First-principles data

DFT (r2SCAN) gives a defect pair of C incorporated on the O sublattice and C incorporated on the O sublattice in ferroelectric orthorhombic hafnium oxide (q = -1, 4-coordinate O site, point group C1) a bond length C-C (at the defect) of 1.480 Å and a net spin moment of 1 μB.
DFT (r2SCAN) predicts that an O vacancy in the near-interface region of SiO2 on polar-face Al0.25Ga0.75N (1.1 Å into the amorphous SiO2 from interface 2, the N face, (000-1), of Al0.25Ga0.75N against SiO2, total charge 0, reaction: Si-Si + H2O → Si-OH + H-Si) (remark: one path at one site in one model; the bonds that change differ from those named; an end point may not be fully relaxed; more than one step, with one saddle converged; the path dips below its end; not checked against measurements) has a reverse barrier of 1.60 eV.
PBEsol ΔSCF on r²SCAN+rVV10 geometries predicts that a surface C atom (bonded to H and 3 C; 0.1 Å above the adsorbate-free surface's top heavy atom) beside reacted H2O (split into OH (on C) and H (on C)) on clean diamond(100) in the symmetric-dimer (2×1) structure (adsorbate coverage of 0.99 per nm²) (remark: other products may be lower) has a core-level C 1s binding energy (from the vacuum level of the adsorbate-free surface, calibrated to one measured line) of 290.54 eV and a core-level C 1s binding-energy shift (relative to the substrate's own line) of -0.52 eV.
optB86b-vdW on r²SCAN geometries gives Cr incorporated on the Al sublattice in vanadium aluminum carbide (V2AlC) (No. 194) (remark: not checked against measurements) a solution energy (against bulk Cr and bulk Al) of 1.56 eV.